Computed values

- baddeleyite (zirconium oxide), complex of Si substituting for Zr and Si substituting for Zr, charge +1, spin 1/2, about C1 symmetry, nucleus: Zr with 7 O at 2.05 to 2.26 Å, 2.21 Å from the atom with the most spin: r2SCAN on HSE06 geometries quadrupole coupling eQVzz/h of ⁹¹Zr -42.9 MHz, net spin on the atom (in its Voronoi cell) -0.011 electrons